Simulation summary

RhSrSi₂ (space group R-3m, no. 166) by r²SCAN -> hyperbolic window width 0.00 eV, ⟨ε_2^inter⟩ (800–2500 nm) 21
LaNi3B (space group Imma) by r²SCAN -> hyperbolic window width 0.00 eV, ⟨ε_2^inter⟩ (800–2500 nm) 44
Zn₇AuCa₂ (space group P-4m2, no. 115) by r²SCAN -> hyperbolic window width 0.00 eV, ⟨ε_2^inter⟩ (800–2500 nm) 40
In₅Y₄Ba (space group P4/mmm, no. 123) by r²SCAN -> hyperbolic window width 0.00 eV, ⟨ε_2^inter⟩ (800–2500 nm) 31
Au₃AgY₂ (space group P-3m1, no. 164) by r²SCAN -> hyperbolic window width 0.00 eV, ⟨ε_2^inter⟩ (800–2500 nm) 43
In₄LaCa₂Sr (space group R-3m, no. 166) by r²SCAN -> hyperbolic window width 0.00 eV, ⟨ε_2^inter⟩ (800–2500 nm) 23
ZnNi₂Mg (space group P4/mmm, no. 123) by r²SCAN -> hyperbolic window width 0.00 eV, ⟨ε_2^inter⟩ (800–2500 nm) 37
Ti6PtSe2 (space group P-62m) by r²SCAN -> hyperbolic window width 0.00 eV, ⟨ε_2^inter⟩ (800–2500 nm) 51